At the r²SCAN level, double perovskite Ba2YSbO6 (space group Fm-3m) shows a pressure coefficient of the mean refractive index of 0.01 10⁻³ per GPa, a max. stress optical coefficient (SOC) of 2.5 per TPa, a maximum acousto-optic figure of merit M<sub>2</sub> for longitudinal waves of 0.15 10⁻¹⁵ s³/kg and a maximum Brillouin figure of merit n⁷p²/(ρv) of 7.6 10⁻⁹ m² s/kg.

According to r²SCAN+rVV10, fergusonite lanthanum orthoniobate (space group C2/c) has a pressure coefficient of the mean refractive index of 6.46 10⁻³ per GPa, a max. stress optical coefficient (SOC) of 10.19 per TPa, a maximum acousto-optic figure of merit M<sub>2</sub> for longitudinal waves of 6.11 10⁻¹⁵ s³/kg and a maximum Brillouin figure of merit n⁷p²/(ρv) of 242 10⁻⁹ m² s/kg.

At the r²SCAN+rVV10 level, RaBiO<sub>2</sub>Br (space group Cmcm) shows a pressure coefficient of the mean refractive index of 20.96 10⁻³ per GPa, a max. stress optical coefficient (SOC) of 16.64 per TPa, a maximum acousto-optic figure of merit M<sub>2</sub> for longitudinal waves of 32.5 10⁻¹⁵ s³/kg and a maximum Brillouin figure of merit n⁷p²/(ρv) of 362.3 10⁻⁹ m² s/kg.

At the r²SCAN+rVV10 level, Li3SbS3 (space group R3m) shows a pressure coefficient of the mean refractive index of 33.78 10⁻³ per GPa, a max. stress optical coefficient (SOC) of 30.5 per TPa, a maximum acousto-optic figure of merit M<sub>2</sub> for longitudinal waves of 44.72 10⁻¹⁵ s³/kg and a maximum Brillouin figure of merit n⁷p²/(ρv) of 865 10⁻⁹ m² s/kg.

According to r²SCAN+rVV10, Tl4ZnBr2Cl4 (space group Pmn21) has a pressure coefficient of the mean refractive index of 70.00 10⁻³ per GPa, a max. stress optical coefficient (SOC) of 31.3 per TPa, a maximum acousto-optic figure of merit M<sub>2</sub> for longitudinal waves of 177.01 10⁻¹⁵ s³/kg and a maximum Brillouin figure of merit n⁷p²/(ρv) of 984.3 10⁻⁹ m² s/kg.

At the r²SCAN+rVV10 level, SrCaTi<sub>2</sub>O<sub>6</sub> (space group Pmn2<sub>1</sub>) shows a pressure coefficient of the mean refractive index of 2.59 10⁻³ per GPa, a max. stress optical coefficient (SOC) of 15 per TPa, a maximum acousto-optic figure of merit M<sub>2</sub> for longitudinal waves of 4.19 10⁻¹⁵ s³/kg and a maximum Brillouin figure of merit n⁷p²/(ρv) of 318.2 10⁻⁹ m² s/kg.

At the r²SCAN+rVV10 level, CsICl<sub>2</sub> (cesium dichloroiodate) (space group R-3m) shows a pressure coefficient of the mean refractive index of 49.10 10⁻³ per GPa, a max. stress optical coefficient (SOC) of 33.25 per TPa, a maximum acousto-optic figure of merit M<sub>2</sub> for longitudinal waves of 71.12 10⁻¹⁵ s³/kg and a maximum Brillouin figure of merit n⁷p²/(ρv) of 925 10⁻⁹ m² s/kg.

At the r²SCAN level, Sb<sub>2</sub>O<sub>2</sub>(CO<sub>3</sub>) (space group Pc) shows a pressure coefficient of the mean refractive index of 19.73 10⁻³ per GPa, a max. stress optical coefficient (SOC) of 15.45 per TPa, a maximum acousto-optic figure of merit M<sub>2</sub> for longitudinal waves of 24.05 10⁻¹⁵ s³/kg and a maximum Brillouin figure of merit n⁷p²/(ρv) of 605.2 10⁻⁹ m² s/kg.

At the r²SCAN level, perovskite sodium metaantimonate shows a pressure coefficient of the mean refractive index of -6.95 10⁻³ per GPa, a max. stress optical coefficient (SOC) of 4 per TPa, a maximum acousto-optic figure of merit M<sub>2</sub> for longitudinal waves of 4.92 10⁻¹⁵ s³/kg and a maximum Brillouin figure of merit n⁷p²/(ρv) of 182.3 10⁻⁹ m² s/kg.

At the r²SCAN+rVV10 level, KSbS<sub>2</sub> (space group P2<sub>1</sub>/c) shows a pressure coefficient of the mean refractive index of 95.78 10⁻³ per GPa, a maximum acousto-optic figure of merit M<sub>2</sub> for longitudinal waves of 368.4 10⁻¹⁵ s³/kg and a maximum Brillouin figure of merit n⁷p²/(ρv) of 4600.3 10⁻⁹ m² s/kg.

According to r²SCAN+rVV10, Hg<sub>2</sub>AsP<sub>2</sub>Br (space group C2/c) has a pressure coefficient of the mean refractive index of 5.02 10⁻³ per GPa, a max. stress optical coefficient (SOC) of 53.09 per TPa, a maximum acousto-optic figure of merit M<sub>2</sub> for longitudinal waves of 195.03 10⁻¹⁵ s³/kg and a maximum Brillouin figure of merit n⁷p²/(ρv) of 907 10⁻⁹ m² s/kg.

At the r²SCAN+rVV10 level, Pb<sub>2</sub>BrCl<sub>3</sub> (space group P2<sub>1</sub>/m) shows a pressure coefficient of the mean refractive index of 33.22 10⁻³ per GPa, a max. stress optical coefficient (SOC) of 29.78 per TPa, a maximum acousto-optic figure of merit M<sub>2</sub> for longitudinal waves of 95.25 10⁻¹⁵ s³/kg and a maximum Brillouin figure of merit n⁷p²/(ρv) of 908 10⁻⁹ m² s/kg.

According to r²SCAN+rVV10, Cs<sub>2</sub>LiLaI<sub>6</sub> (space group I4/m) has a pressure coefficient of the mean refractive index of 45.87 10⁻³ per GPa, a max. stress optical coefficient (SOC) of 13.85 per TPa, a maximum acousto-optic figure of merit M<sub>2</sub> for longitudinal waves of 57.94 10⁻¹⁵ s³/kg and a maximum Brillouin figure of merit n⁷p²/(ρv) of 511 10⁻⁹ m² s/kg.

According to r²SCAN, Zn<sub>4</sub>TeBr<sub>6</sub> (space group F-43m) has a pressure coefficient of the mean refractive index of 26.47 10⁻³ per GPa, a max. stress optical coefficient (SOC) of 39.87 per TPa, a maximum acousto-optic figure of merit M<sub>2</sub> for longitudinal waves of 23.06 10⁻¹⁵ s³/kg and a maximum Brillouin figure of merit n⁷p²/(ρv) of 281.1 10⁻⁹ m² s/kg.

At the r²SCAN+rVV10 level, KCl<sub>3</sub> (potassium trichloride) (space group Pnnm) shows a pressure coefficient of the mean refractive index of 58.67 10⁻³ per GPa, a max. stress optical coefficient (SOC) of 124.6 per TPa, a maximum acousto-optic figure of merit M<sub>2</sub> for longitudinal waves of 144.77 10⁻¹⁵ s³/kg and a maximum Brillouin figure of merit n⁷p²/(ρv) of 1703.4 10⁻⁹ m² s/kg.

According to r²SCAN+rVV10, tetragonal zirconium oxide sulfide (space group P4/nmm) has a pressure coefficient of the mean refractive index of -0.59 10⁻³ per GPa, a max. stress optical coefficient (SOC) of 5.84 per TPa, a maximum acousto-optic figure of merit M<sub>2</sub> for longitudinal waves of 1.30 10⁻¹⁵ s³/kg and a maximum Brillouin figure of merit n⁷p²/(ρv) of 144 10⁻⁹ m² s/kg.